DFT results

rhombohedral LaOF (R-3m)
functional: DFT-HSE06
computed E_gap: 5.86 eV